Calculated properties

Q: What does DFT (r2SCAN) give for Y8As3Te4Se [R-3m]?
A: The mean density of states in a window of roughly ±0.4 eV centred on E_F is 0.379 states/eV per atom.